First-principles data

## Ru (space group P63/mmc), ordered alloy with Be on 1 of 16 Ru sites, neutral Ru15Be cell of symmetry P-6m2, in tension along [0001], other stresses relaxed
r²SCAN results
remark: run without spin, though a magnetic state lies lower at the highest stress
ΔV/V_0 at 1% tensile strain: 0.5 %
ΔV/V_0 at 2.5% tensile strain: 1.3 %
ΔV/V_0 at 5% tensile strain: 2.7 %
ΔV/V_0 at 7.5% tensile strain: 4.2 %
ΔV/V_0 at 10% tensile strain: 5.7 %
ΔV/V_0 at 12.5% tensile strain: 7.0 %

## InP (space group F-43m), ordered S-for-P substitution (1 per 8 P sites), In8P7S (F-43m), uncharged cell, stretched in the [111] direction with all other strains free to relax
r²SCAN results
ΔV/V_0 at 1% tensile strain: 0.4 %
ΔV/V_0 at 2.5% tensile strain: 1.1 %
ΔV/V_0 at 5% tensile strain: 2.2 %
ΔV/V_0 at 7.5% tensile strain: 3.6 %
ΔV/V_0 at 10% tensile strain: 5.0 %
ΔV/V_0 at 12.5% tensile strain: 6.7 %

## W (space group Im-3m), ordered alloy with Zr on 1 of 16 W sites, neutral W15Zr cell of symmetry Pm-3m, in tension along [100], other stresses relaxed
r²SCAN results
ΔV/V_0 at 15% tensile strain: 5.5 %
ΔV/V_0 at 17.5% tensile strain: 5.9 %
ΔV/V_0 at 20% tensile strain: 6.1 %

## GaN (space group P63mc), ordered Ge-for-Ga substitution (1 per 8 Ga sites), WZ structure, P3m1 Ga7GeN8 cell, charge state q = 0, tension ∥ [0001], other σ_ij = 0
r²SCAN results
remark: run without spin, though a magnetic state lies lower at the highest stress
ΔV/V_0 at 1% tensile strain: 0.5 %
ΔV/V_0 at 2.5% tensile strain: 1.3 %
ΔV/V_0 at 5% tensile strain: 2.8 %
ΔV/V_0 at 7.5% tensile strain: 4.4 %
ΔV/V_0 at 10% tensile strain: 6.1 %
ΔV/V_0 at 11.2% tensile strain: 7.0 %